Within GGA-PBEsol, As_O (site 6 of 7) in Zn₂SeMoO₇ (P2₁) (1-in-28 replacement) is found to have a substitution energy of 5.42 eV.
Within PET-OMat-S (machine-learned potential), Ge substituting for Sb in ZrSbSe (C2/m) (1 in 10) is found to have a substitution energy of 0.20 eV.
Sr_K (site 3 of 3) in K₃NaZn₂Sn₂ (Pm) (1-in-12 replacement) was studied in r²SCAN, where its substitution energy equals -0.38 eV.
Cu_Pd in Ti₆PdAu (Pm-3) (1-in-4 replacement) was studied in GGA-PBEsol, where its substitution energy equals 1.21 eV.
Si_In (site 1 of 2) in CuZn₃InS₅ (P1) (1-in-4 replacement) was studied in PET-OMat-S (machine-learned potential), where its substitution energy equals 1.00 eV.
Ga_Hg in HgZnS₂ (P-4m2) (1-in-8 replacement) was studied in r2SCAN+rVV10, where its substitution energy equals -0.34 eV.
Within OFR2, Mo_Ti in A15 Ti₃Pt (1-in-24 replacement) (remark: doubtful: it includes the strain energy of another functional's geometry) is found to have a substitution energy of 0.08 eV.
Ir_Si in β-MoSi₂ (1-in-18 replacement) was studied in r2SCAN+D3(BJ), where its substitution energy equals 1.63 eV.
Mo_Cu in chalcopyrite CuAlTe₂ (1-in-8 replacement) was studied in SevenNet-0 (machine-learned potential), where its substitution energy equals 2.25 eV.
Sn_In (site 1 of 6) in In₆AlP₆As (R3m) (1-in-18 replacement) was studied in r2SCAN+D3(BJ) (remark: doubtful), where its substitution energy equals 1.44 eV.
Within GGA-PBEsol, Mg_Fe (next to 8 Fe) in D03 Fe₃Ga (Fm-3m) (1-in-24 replacement) is found to have a substitution energy of 1.31 eV.
Fe_Rh in ScRhCu₂ (P4/mmm) (1-in-8 replacement) was studied in PET-OMat-S (machine-learned potential), where its substitution energy equals 1.83 eV.
Si_P in AcZnPO (P4/nmm) (1-in-8 replacement) was studied in r2SCAN+D3(BJ)-ATM, where its substitution energy equals 2.13 eV.
Within optB88-vdW, Ir substituting for Cu in Cu2Al3 (P-3m1) (1 in 12) (remark: doubtful: it includes the strain energy of another functional's geometry) is found to have a substitution energy of -2.52 eV.
Within GGA-PBEsol, In_Ru in CsCl-type RuAl (1-in-16 replacement) is found to have a substitution energy of 1.02 eV.
Sn_Si (site 2 of 2) in Ge₄Si (Cm) (1-in-6 replacement) was studied in AM05, where its substitution energy equals 0.18 eV.
Zn_Ag (next to 9 Ag and 3 Au) in AuAg₅ (P-62m) (1-in-30 replacement) was studied in HSE (remark: doubtful), where its substitution energy equals -0.09 eV.
Within AM05, Pd_Rh in Hf₂RuRh (Fm-3m) (1-in-8 replacement) (remark: doubtful: it includes the strain energy of another functional's geometry) is found to have a substitution energy of 0.52 eV.
Rh_Pb in beta-PbO₂ (P4₂/mnm) (1-in-8 replacement) was studied in AM05 (remark: doubtful: it includes the strain energy of another functional's geometry), where its substitution energy equals 0.80 eV.
Se substituting for Te (next to 3 Sc) in Sc2GeSb2Te7 (P-3m1) (1 in 21) was studied in PET-OMat-S (machine-learned potential) (remark: doubtful: it includes the strain energy of another functional's geometry), where its substitution energy equals -0.67 eV.
B substituting for C (next to 3 Mo and 3 Zr) in Zr2TiMoC4 (R3m) (1 in 16) was studied in HSE, where its substitution energy equals 0.02 eV.
Pb_In (site 2 of 3) in In₃GaAl₂As₆ (Cm) (1-in-9 replacement) was studied in GGA-PBEsol, where its substitution energy equals 1.28 eV.
K_Sr in SrLaAuSTe₂ (Cmcm) (1-in-6 replacement) was studied in r2SCAN+D3(BJ)-ATM (remark: doubtful: the cells may differ in a second way, such as a distortion that only some of them made, so their differences needn't come from the stated change), where its substitution energy equals 2.28 eV.
Within r²SCAN, Mg_Na in KNa₂Cu₃P₂ (R-3m) (1-in-8 replacement) is found to have a substitution energy of 0.91 eV.